First-principles data

compound & symmetry & case & functional & remark & result \\
\hline
a vacancy of O at the 180° domain wall on (010) in polar orthorhombic (Pca21) HfO2 & - & with the tetragonal pattern kept and the polar layers in register, charge 0, defect at (0.25, 0.75, 0.25) of the non-polar parent's cell, 3-fold O site, one defect per 53 Å² of wall & r2SCAN+rVV10 & not checked against measurements & defect–domain-wall binding energy (positive = attractive) 0.070 eV; magnitude of the defect energy difference between the two domains 0.001 eV \\
Rh self-diffusion along the Σ5 (001) twist grain boundary in fcc Rh & - & - & GGA-PBEsol & the same calculation in r2SCAN missed its lab check; may depend on the cell's width & change in diffusion activation energy from bulk to boundary (direction of lowest activation energy) -2.29 eV \\
Si(001)-2×1 surface with a single subsurface Ge atom beneath the reactive site, otherwise clean & - & reaction Cl* + H* → HCl(g) (recombinative desorption) at the two atoms of one dimer (Si-Cl and Si-H), 2.36 nm² simulation cell & RPBE//r2SCAN+rVV10 & not checked against measurements & reaction energy to the separated products 2.32 eV; ΔE$_{r}$ to the adsorbed product state, prior to desorption 2.41 eV; ΔE$_{des}$ of the gaseous product -0.08 eV \\
Bi-substituted Pbca Hf$_{0.5}$Zr$_{0.5}$O$_{2}$ (antipolar orthorhombic), Bi/(all cations) = 18.8%, compensating O vacancy site fraction = 4.69% & - & σ = 0, single SQS configuration, Hf$_{13}$Zr$_{13}$Bi$_{6}$O$_{61}$ & r2SCAN+rVV10 & not checked against measurements & minimum pseudocubic lattice parameter 5.060 Å; second-longest pseudocubic lattice parameter 5.158 Å; max(a$_{pc}$, b$_{pc}$, c$_{pc}$) 5.322 Å \\
reduced-density amorphous SiO$_{2}$ & - & one NH3 molecule, transition state at a single cell's bottleneck: centre to nearest atom of the empty glass 2.74 Å, ring composition 8 Si and 8 O, shortest guest–glass separation H···O 2.21 Å & r2SCAN+rVV10 & the glass is a bond-switching model; the top is approximate, as no saddle converged & ω$_{harm}$ of the guest (7th highest mode, fixed host) 300 cm^-1; ω$_{harm}$ of the guest (8th highest mode, fixed host) 230 cm^-1; ω$_{harm}$ of the guest (9th highest mode, fixed host) 210 cm^-1; ω$_{harm}$ of the guest (10th highest mode, fixed host) 170 cm^-1; ω$_{harm}$ of the guest (11th highest mode, fixed host) 100 cm^-1 \\
the reaction SiCl2I2* → SiCl2I* + I* on Si/Ti-terminated C54-TiSi2(131) (axes a < b < c) & - & - & harmonic transition-state theory on RPBE//rev-vdW-DF2 & it probably has a faster way to split & log10 of the site-normalized backward rate constant in s⁻¹ at unit coverages, 300 °C -0.8; log10 of the reaction probability per incident gas molecule at 300 °C 0.0 \\
gas-phase ligand exchange between GeCl$_{4}$ and Al(C$_{2}$H$_{5}$)$_{3}$ to form GeCl$_{3}$CH$_{2}$CH$_{3}$ and Al(C$_{2}$H$_{5}$)$_{2}$Cl & - & - & ωB97X-D3(BJ) & - & Ge–Cl bond distance (reacting bond, first reactant) 2.11 Å; Ge-Cl Mayer BO (reacting bond, reactant 1) 1.12; Hirshfeld partial charge on the Ge atom of the first reactant 0.42 e; r(Al-C) for the reacting bond of reactant 2 1.96 Å; Mayer bond order of the reacting Al-C bond in the second reactant 1.03; Hirshfeld partial charge on the Al atom of the second reactant 0.57 e \\
substitutional Hf at a lattice site 2.3 Å below the stepped Mo(321) surface & - & - & rev-vdW-DF2 & this method missed its lab check on pure metals & formation energy of substitutional Hf on the Mo site (referenced to the elemental solids) -0.45 eV; E$_{segr}$ from a like site at 4.0 Å depth to this site (negative if exothermic) 0.00 eV \\
gaseous NiMe⁺ & - & triplet, cation of: methylnickel & PBE0-D3(BJ)//ωB97X-D3(BJ) & the singlet is spin-contaminated, so the true gap is probably about twice this & S–T gap E$_{singlet}$ − E$_{triplet}$ (without ZPVE) 0.48 eV \\
CH$_{3}$CH$_{2}$CH(a) → CH$_{3}$CH$_{2}$C(a) + H(a) on TiN(100)-N/Ti & - & - & optB88-vdW//rev-vdW-DF2 & the same calculation in rev-vdW-DF2 missed its lab check & activation energy from the adsorbed reactant 0.95 eV \\
W vacancy on Si/W-terminated W5Si3-type W5Si3(101) & - & without surface reconstruction & RPBE & not checked against measurements; uses lower magnetic states in which it wasn't relaxed; another, rearranged cut of this plane is lower; this ideal face wouldn't be stable in equilibrium & effective formation energy at 300 °C relative to the stoichiometric bulk crystal 0.49 eV \\
underdense amorphous InGaZnO$_{4}$ of density 4.75 g/cm³ & - & Zn atom (bonded to 4 O; 3.82 Å from the defect) at an O vacancy (charge +2; the missing O was bonded to 2 In, 1 Ga and 1 Zn; nearest metals Ga at 2.1 Å, In at 2.2 Å, In at 2.7 Å, Zn at 2.9 Å and Ga at 3.1 Å) & r²SCAN & not checked against measurements; a learned potential made the glass; includes a lasting rearrangement of the glass; without the cell's charged background, about 0.2 eV higher per unit of positive charge; with the core hole its sign may differ & initial-state contribution to the Zn 1s binding energy shift from the average over Zn atoms in the defect-free film 0.27 eV; change in the atom's initial-state Zn 1s binding energy on introducing the defect 0.47 eV \\
free-standing (110) slab of tetragonal (P42/nmc) ZrO$_{2}$ with 6 cation layers & - & indices for (a, b, c) = (3.6, 3.6, 5.2) Å, 2 NH$_{3}$(ads) per 26 Å² on each side & one-shot HSE06 on r2SCAN+rVV10 orbitals and geometries & not checked against measurements; it may have no barrier to the lower form; sensitive to the arrangement of H; only metastable; the k-mesh can miss a band edge & mean ionization potential (IP) of the top and bottom surfaces 5.67 eV; mean electron affinity of the two faces 0.42 eV; calculated VBM–CBM gap (counting any surface states) 5.26 eV \\
TiBr$_{4}$ adsorbate on a clean TiO$_{2}$(101) substrate (anatase phase) & - & not dissociated, surface concentration 0.86E14 cm-2 & r2SCAN+rVV10 & - & adsorption-induced deformation energy of the surface 2.56 eV; E$_{def}$(adsorbate) 3.78 eV; interaction energy (E$_{int}$) of the distorted fragments, adsorbate and surface -8.10 eV; change in nonlocal dispersion energy on adsorption -0.69 eV; change in zero-point energy upon adsorption 0.03 eV; maximum harmonic frequency of the adsorbate 401 cm^-1 \\
antipolar orthorhombic (Pbca) ZrO2 with Si on 6.25% of the cation sites and uncompensated vacancies on 1.56% of the O sites & - & stress-free, one quasi-random Zr30Si2O63 cell & r2SCAN+rVV10 & - & effective number of nearest neighbors of Si 3.7; mean bond distance of Si to its bonded neighbours 1.765 Å; effective number of nearest neighbors of Zr 6.7; mean bond distance of Zr to its bonded neighbours 2.144 Å; effective number of nearest neighbors of O 3.2; mean bond distance of O to its bonded neighbours 2.106 Å \\
4H-SiC(0001) with each outermost Si capped by one OH & - & Al atom (bonded to 3 Cl, and to 3 O of the surface) of intact adsorbed AlCl3, adsorbed at an areal density of 1.02/nm² & PBEsol ΔSCF on r2SCAN+rVV10 geometries & its lab check passed, but had no case like this; an idealized termination; its calibration, in a metal, may not carry over & E$_{B}$(Al 2p3/2) (adsorbate-free surface E$_{vac}$ = 0, calibrated to one experimental line) 79.49 eV \\
NbRh & No. 10 & - & TASK & not checked against measurements; the lattice has imaginary phonons at 295 K in one or more functionals & ballistic-limit conductance per cross-sectional area, current crossing the (001) plane 0.745 ×10¹⁵ S/m²; ballistic-limit conductance per cross-sectional area, current crossing the (100) plane 1.02 ×10¹⁵ S/m²; ballistic-limit conductance per cross-sectional area, current crossing the (010) plane 1.03 ×10¹⁵ S/m²; ballistic-limit conductance per cross-sectional area, current crossing the (110) plane 1.09 ×10¹⁵ S/m²; ballistic-limit conductance per cross-sectional area, current crossing the (101) plane 0.885 ×10¹⁵ S/m²; ballistic-limit conductance per cross-sectional area, current crossing the (011) plane 1.01 ×10¹⁵ S/m² \\
AlN & - & tantalum at an interstitial site (Ta$_{i}$), q = +5, defect density 1×10²⁰ cm⁻³, without phonon-carrier scattering, orientational average & PBEsol (partly with r2SCAN force constants) + T-matrix and Boltzmann transport & the same calculation in r2SCAN missed its lab check on dopants that give free carriers; the defect's scattering is probably a little low & lattice thermal conductivity κ$_{L}$ at room temperature for a boundary mean free path of 20 nm 19.1 W/mK; lattice thermal conductivity κ$_{L}$ at room temperature for a boundary mean free path of 100 nm 31.0 W/mK; lattice thermal conductivity κ$_{L}$ at room temperature for a boundary mean free path of 1000 nm 42.6 W/mK \\
free pair of neutral nitrogen and yttrium atoms & - & lowest-lying state found, measured from the free-atom dissociation limit & scalar-relativistic r2SCAN & not checked against measurements & V(r = 0.45 Å) 792.7 eV; V(r = 0.5 Å) 589.5 eV; V(r = 0.6 Å) 343.2 eV; V(r = 0.7 Å) 202.9 eV; V(r = 0.8 Å) 118.4 eV; V(r = 0.9 Å) 67.76 eV \\
polar orthorhombic (Pca21) HfO2 with Al on 3.12% of the cation sites, Gd on 3.12% of the cation sites and compensating vacancies on 1.56% of the O sites & - & stress-free, one quasi-random Hf30AlGdO63 cell, uniform polarization reversal with the polar and spacer layers swapping roles & r2SCAN+rVV10 & not checked against measurements & end-point energy difference of the switching path (final minus initial) at fixed dopant arrangement 20.8 meV per formula unit; c-axis spontaneous polarization, half the polarization change on switching 47.6 μC/cm² \\
free pair of neutral aluminum and thallium atoms & - & lab energies for Tl on stationary Al, classical scattering off the repulsive wall of the lowest electronic state found & scalar-relativistic r2SCAN & not checked against measurements & S$_{n}$(E = 857 eV) 730 eV Å²; S$_{n}$(E = 2572 eV) 1350 eV Å²; S$_{n}$(E = 8575 eV) 2330 eV Å²; S$_{n}$(E = 25724 eV) 3490 eV Å² \\
the gas-phase reaction TaCl4I → TaCl4 + I & - & - & ωB97M-V//PBE0-D3(BJ) & unsure, as CCSD(T) disagrees & BDE_298 179.8 kJ mol⁻¹; reaction Gibbs energy, Δ$_{r}$G, at T = 298 K and p = 1 bar 139 kJ mol⁻¹; reaction Gibbs energy, Δ$_{r}$G, at T = 500 K and p = 1 bar 111 kJ mol⁻¹; reaction Gibbs energy, Δ$_{r}$G, at T = 700 K and p = 1 bar 83 kJ mol⁻¹ \\
gaseous IrBr(CO)3 & - & name: bromotricarbonyliridium & ωB97M-V//ωB97X-D3(BJ) & - & excess-electron orbital RMS radius (optimised anion) 2.3 Å \\
the reaction CH3NH* → CH3* + NH* on Ni(111) & - & - & rev-vdW-DF2 & this method missed its lab check & activation energy from the adsorbed reactant 1.15 eV \\